Calculated properties

TiNb3N4 (Pm-3m) was studied in r²SCAN, where its E_form equals -1.31 eV/atom.

Within r2SCAN+rVV10, Pd2S (No. 55) is found to have an E_form of -0.29 eV/atom.

Within r²SCAN, SnBi2O6 (No. 33) is found to have an E_form of -1.33 eV/atom.

Within r2SCAN+rVV10, ZnB4Sb3 (P1) is found to have an E_form of 0.12 eV/atom.

Within r²SCAN, HgGeSb2 (No. 122) is found to have an E_form of 0.07 eV/atom.

Within r2SCAN+rVV10, Hf2S5 (C2/m) is found to have an E_form of -1.55 eV/atom.

Cu2SiO4 (P42/nnm) was studied in r2SCAN+U, where its E_form equals -1.70 eV/atom.

Within r2SCAN+rVV10, IrSF (No. 105) is found to have an E_form of -0.87 eV/atom.

Within r²SCAN, IrCu4O4 (No. 25) is found to have an E_form of -0.64 eV/atom.

Within r2SCAN+rVV10, Au2SnO4 (P1) is found to have an E_form of -0.83 eV/atom.

Within r2SCAN+U+rVV10, SnCoF7 (No. 4) is found to have an E_form of -2.38 eV/atom.

La2S5 (No. 71) was studied in r2SCAN+rVV10, where its E_form equals -1.55 eV/atom.

SnPb5O8 (No. 18) was studied in r2SCAN+rVV10, where its E_form equals -1.39 eV/atom.

Within r²SCAN, SnMg2Ba (No. 129) is found to have an E_form of -0.51 eV/atom.

GeSi2Se6 (Cmce) was studied in r2SCAN+rVV10, where its E_form equals -0.43 eV/atom.

Li2B3O2N2F (Cmc21) was studied in r²SCAN, where its E_form equals -2.12 eV/atom.

Within r²SCAN, Ir4Si3 (No. 62) is found to have an E_form of -0.53 eV/atom.

Within r2SCAN+U, α-sodium manganese dioxide is found to have an E_form of -2.05 eV/atom.

Within r2SCAN+U, WNi2O5 (No. 2) is found to have an E_form of -1.71 eV/atom.

Within r²SCAN, ZnAg2Tc (No. 162) is found to have an E_form of -0.01 eV/atom.

Ti3Te7 (No. 166) was studied in r2SCAN+rVV10, where its E_form equals -0.66 eV/atom.

Nb4Zr3N8 (No. 8) was studied in r²SCAN, where its E_form equals -1.50 eV/atom.

Mo2O3 (Pbca) was studied in r2SCAN+U, where its E_form equals -1.92 eV/atom.

CdMgSi (No. 6) was studied in r²SCAN, where its E_form equals -0.03 eV/atom.

Ca10Al6Si13N30 (P1) was studied in r²SCAN, where its E_form equals -1.42 eV/atom.

Within r²SCAN, Au3Os5W12Ta12 (No. 204) is found to have an E_form of -0.06 eV/atom.

Within r2SCAN+rVV10, Au3V2P3 (No. 189) is found to have an E_form of -0.14 eV/atom.

Within r2SCAN+rVV10, Mg2(SO4)S (P-1) is found to have an E_form of -2.02 eV/atom.

CoNiMgCuSe4 (No. 35) was studied in r2SCAN+rVV10, where its E_form equals -0.47 eV/atom.

Within r²SCAN, ZnCr2Ge (No. 198) (treated as non-magnetic) is found to have an E_form of 0.39 eV/atom.

Within r²SCAN, ZrMnGeN3 (No. 1) is found to have an E_form of -0.85 eV/atom.

Within r²SCAN, beryllium nitride (No. 194) is found to have an E_form of -1.19 eV/atom. Experimentally, it has a formation enthalpy of -136.5 kcal/mol (β, hexagonal, 298 K).